Computed values

Within MACE-MPA-0 (machine-learned potential), TiW3Al2C2 (space group P-3m1) (P-3m1 ordered phase, 17% dissimilar pairs) is found to have a bulk modulus B of 213 GPa.